Calculated properties

compound	space group	case	theory	remark	electron affinity [eV]
SbSeCl	P2_1/m	2D slab, layer number N = 1	rVV10	-	5.03
SrCu2Se2	P-3m1	(11-20) surface, 6.2 Å film	rev-vdW-DF2	-	3.14
Rb2N3I	P4/mbm	(100) face, film thickness 15.5 Å	DFT-r2SCAN	-	0.92
Pb2CdSe2Te	P-3m1	(10-10) face, film thickness 11.1 Å	DFT-HSE06	-	4.02
FrTlCl3	-	(110) film, about 8 Å thick, with I for the outermost Cl	mBEEF	-	5.02
Sr3Si2As4	C2/c	(001) face, film thickness 9.3 Å	DFT-HSE06	-	2.86
BiTeCl	P6_3mc	2D slab, 2 monolayers	HSE06@PBE	doubtful	3.84
Cu2CdGeS3Se	Cm	(010) face, film thickness 7.8 Å	r2SCAN+rVV10	-	4.15
La2SeF2Cl2	R-3m	2D slab, 2 monolayers	r2SCAN+rVV10	-	3.92
LiSn3BiTe5	-	thin film exposing the (11-20) face, ≈9-Å-thick layer, indices in the ordered crystal's lattice basis	HSE03	-	3.89
InAlSe3	-	2D slab	BLYP	doubtful	4.88
Sr2In2O5	-	thin film exposing the (100) face, thickness: approx. 14 Å, indexing: ordered cell, substitution: Ba for outermost Sr	DFT-HSE06	-	1.42
Ga2SSeTe	Cc	(010) face, film thickness 6.9 Å	DFT-r2SCAN	-	4.27
Al5P3AsSb	R3m	(11-20) surface, 4.0 Å film	mTASK	-	2.90
tetragonal NaAlH4	-	(101) face, film thickness 4.5 Å	r2SCAN+D3(BJ)-ATM	-	1.36
BaAu2SiSe4	I222	(001) surface, 12.4 Å film	TM	-	3.76
MgCd2STe2	Cm	(010) face, film thickness 11.0 Å	DFT-r2SCAN	-	3.67
CaY2Te3	P-3m1	(11-20) face, film thickness 4.4 Å	DFT-PBEsol	-	2.98
MgZrN2	-	(001) film, about 11 Å thick ({11-20} on the underlying hexagonal axes)	rev-vdW-DF2	-	2.43
ordered In0.2Al0.8As0.6Sb0.4	Imm2	(010) face, film thickness 8.4 Å	DFT-r2SCAN	-	4.06
GaAl2N3	-	thin film exposing the (010) face, thickness ≈ 14 Å, indexed as {110} in the underlying cubic cell, B substituted for the outermost Al	DFT-r2SCAN	-	3.61
Rb4KI5	I4/mmm	(110) surface, 14.5 Å film	DFT-PBEsol	-	1.75
ordered BiSbS1.5Se1.5	Pmc2_1	2D slab, layer number N = 1	r2SCAN+D3(BJ)+SOC	doubtful: this method may have relaxed the cell to another structure than the given one	4.60
ordered Ga0.2Al0.8P0.2As0.8	Cm	(010) face, film thickness 4.0 Å	DFT-r2SCAN	-	3.58